Simulation summary

Formula & Space group & Case & Method & Remark & Result \\
\hline
ZrGeHf4O12 & No. 23 & - & r²SCAN & doubtful & hole effective mass (harmonic mean over directions) 2.764 m_0 \\
La5Y3O8H8 & No. 115 & - & LDA & - & hole effective mass (harmonic mean over directions) 0.861 m_0 \\
PbNCSCl & No. 11 & - & rev-vdW-DF2 & doubtful & hole effective mass (harmonic mean over directions) 0.974 m_0 \\
Li4BrCl3 & Pm-3m & - & LDA & - & hole effective mass (harmonic mean over directions) 1.117 m_0; G_Hill 25.39 GPa; isotropic Young's modulus in the Voigt–Reuss–Hill (VRH) scheme 62.45 GPa; energy relative to the composition-weighted average of LiCl and LiBr in their Fm-3m forms 13.22 meV atom⁻¹; ν_H 0.230; aggregate compressional wave velocity V_P 5.154 km/s \\
alpha-MoO3 & - & two-dimensional structure, 1L & PBEsol & - & hole effective mass (harmonic mean over directions) 1.171 m_0 \\
BN & No. 187 & two-dimensional structure, 4 ML & LDA & - & hole effective mass (harmonic mean over directions) 0.890 m_0 \\
AlB3N2AsP & No. 8 & - & r²SCAN & doubtful & hole effective mass (harmonic mean over directions) 0.386 m_0 \\
ordered WSe1.5Te0.5 & No. 12 & two-dimensional structure, 2 ML & PBE+D3(BJ) & - & hole effective mass (harmonic mean over directions) 0.451 m_0 \\
InAlS3 & No. 148 & - & PBE & - & hole effective mass (harmonic mean over directions) 0.720 m_0; G_Hill 32.74 GPa; isotropic Young's modulus in the Voigt–Reuss–Hill (VRH) scheme 86.60 GPa; C11 139.7 GPa; C12 66.56 GPa \\
RbAlHf2S4O2 & No. 65 & - & mBJ & - & hole effective mass (harmonic mean over directions) 0.926 m_0 \\
ordered Cd0.5Hg0.5Br2 & No. 12 & two-dimensional structure, 2 ML & PBEsol+D3(BJ) & doubtful & hole effective mass (harmonic mean over directions) 0.908 m_0 \\
Al5PAs4 & Cm & - & PBEsol+D3 & - & hole effective mass (harmonic mean over directions) 0.257 m_0 \\
PbI2 & No. 64 & two-dimensional structure, 1L & rev-vdW-DF2 & - & hole effective mass (harmonic mean over directions) 1.179 m_0 \\
MgZnSi2O6 & No. 146 & - & PBE & doubtful & hole effective mass (harmonic mean over directions) 2.519 m_0 \\
SnGe2SeTe2 & No. 8 & - & PBE & doubtful: the gap is so narrow that the bands may be inverted & hole effective mass (harmonic mean over directions) 0.278 m_0 \\
ordered AlP0.5As0.5 & No. 160 & - & LDA & - & hole effective mass (harmonic mean over directions) 0.273 m_0 \\